Calculated properties

Q: What does r²SCAN+rVV10 give for a C atom (bonded to O and Co, and to 3 Co of the surface; one of 2 alike) of intact adsorbed CoCp(CO)2 on clean Co(0001) (adsorbed at an areal density of 1.19/nm²)?
A: The bonded C–O distance is 1.23 Å, the bonded C–Co distance is 1.86 Å, the minimum C–Co bond distance to the substrate is 2.02 Å, the longest C–Co bond length to the surface is 2.04 Å and the height relative to the topmost heavy atom of the surface before adsorption is 1.6 Å.